Computed values

Zr$_{4}$S$_{2}$TeSe$_{5}$ in P1, no. 1 / TASK / hole mass (harmonic mean over directions) 0.289 m_e
Hf$_{2}$PtSe$_{6}$ in R-3, no. 148 / r2SCAN+D3(BJ) / hole mass (harmonic mean over directions) 0.354 m_e
AgCuAl2Se4 in I-42m / DFT-PBEsol / hole mass (harmonic mean over directions) 0.249 m_e / shear modulus (Hill average) 22.34 GPa / Young's modulus (Hill average) 60.43 GPa / elastic constant C11 87.02 GPa / elastic constant C12 60.71 GPa
TiZrSnS6 in Cm / vdW-DF2 / hole mass (harmonic mean over directions) 1.241 m_e
Ca$_{2}$SeF$_{2}$ in I4/mmm, no. 139 / DFT (LDA) / hole mass (harmonic mean over directions) 0.677 m_e / shear modulus (Hill average) 34.64 GPa / Young's modulus (Hill average) 89.67 GPa / elastic constant C11 156.6 GPa / elastic constant C12 27.56 GPa
CdGe$_{2}$O$_{2}$Br$_{2}$ in C2/m, no. 12 / r2SCAN+rVV10 / hole mass (harmonic mean over directions) 1.282 m_e / highest zone-centre vibration of the computed cell 536.6 cm⁻¹
La$_{3}$BiO$_{3}$ in C2/m, no. 12 / DFT-HSE06 (remark: doubtful) / hole mass (harmonic mean over directions) 0.275 m_e
Ca$_{2}$PCl in R-3m, no. 166 / DFT-PBEsol / hole mass (harmonic mean over directions) 0.692 m_e / shear modulus (Hill average) 23.74 GPa / Young's modulus (Hill average) 59.19 GPa / elastic constant C11 81.03 GPa / elastic constant C12 25.22 GPa
HgBeZn2S2Se2 in P2 / r2SCAN-L / hole mass (harmonic mean over directions) 0.324 m_e / energy of mixing from HgZn3S2Se2 and HgBe3S2Se2 in the Cmm2 structure -1.013 meV/atom
BaSrAuSb in F-43m, no. 216 / MS2 / hole mass (harmonic mean over directions) 0.218 m_e
Cu2ZnCdV2O8 in C2/m / r2SCAN+D3(BJ) / hole mass (harmonic mean over directions) 1.753 m_e / highest zone-centre vibration of the computed cell 847.3 cm⁻¹ / energy of mixing from CuCdVO4 and CuZnVO4 in the Cmcm structure 0.106 meV/atom
ZnInPS in R3m, no. 160 / DFT-PBEsol / hole mass (harmonic mean over directions) 0.204 m_e / shear modulus (Hill average) 31.12 GPa / Young's modulus (Hill average) 81.04 GPa / elastic constant C11 116.0 GPa / elastic constant C12 46.35 GPa
MgGa2SeSTe2 in P1 / DFT-HSE06 / hole mass (harmonic mean over directions) 0.362 m_e / energy of mixing from MgGa2S2Te2 and MgGa2Se2Te2 in the C2 structure 0.651 meV/atom
Ga$_{3}$Al$_{3}$B$_{2}$P$_{8}$ in R3m, no. 160 / PBEsol+D3(BJ) / hole mass (harmonic mean over directions) 0.328 m_e
Ga2TeSe in R3m / DFT (LDA) (remark: doubtful: the gap is so narrow that the bands may be inverted) / hole mass (harmonic mean over directions) 0.108 m_e
AsSBr in P6$_{3}$mc, no. 186 / rev-vdW-DF2 / hole mass (harmonic mean over directions) 1.031 m_e / shear modulus (Hill average) 14.74 GPa / Young's modulus (Hill average) 37.64 GPa / elastic constant C11 78.05 GPa / elastic constant C12 31.79 GPa